PET-OMAD-S (machine-learned potential) gives the orthorhombic AuSn(1 0 0) surface (Pnma, #62) (17.3-Å-thick slab) an E<sub>surf</sub> of 0.7 J m-2.
r2SCAN+SOC gives tetragonal Ba<sub>3</sub>Sr<sub>3</sub>La<sub>2</sub>In<sub>8</sub> (I4/mmm, #139) a DOS within ~0.4 eV of E<sub>F</sub> of 0.601 states/eV per atom.
r2SCAN gives Sr2Au4SnGe3 (P-4m2) a mean atomic volume of 22 Å^3/atom.
LDA predicts that the tetragonal LaRuNiGa<sub>2</sub>(1 0 0) surface (P4/nmm, #129) (8.7-Å-thick slab) has a work function φ of 4.1 eV.
vdW-DF3-opt1 predicts that a neutral vacant Bi site in tetragonal Cu<sub>3</sub>BiS<sub>4</sub> (I-42m, #121) (supercell size: 32 atoms) has a DOS within ~0.4 eV of E<sub>F</sub> of 0.705 states/eV per atom.
PBEsol predicts that a substitutional Al impurity at the As site in hexagonal Ti<sub>2</sub>CAs (P6<sub>3</sub>/mmc, #194) (5.56% Al doping) has a DOS within ~0.4 eV of E<sub>F</sub> of 0.516 states/eV per atom.
r2SCAN gives monoclinic Sc<sub>6</sub>AlN<sub>7</sub> (C2/m, #12) (remark: doubtful) an electron effective mass of 0.28 m₀.
HSE06 predicts that the hexagonal Ni<sub>5</sub>Si(10-10) surface (P-62m, #189) (7.3-Å-thick slab) has a computed E<sub>g</sub> of 0.0 eV.